Q: What does SevenNet-l3i5 (machine-learned potential) give for monoclinic In2BNP2 in Cm?
A: The energy of formation is -0.09 eV/atom.

Task: estimate the HSE06+BSE result for monoclinic PbGe2Br6 in C2/m.
Answer: refractive index at 589 nm with excitons 2.114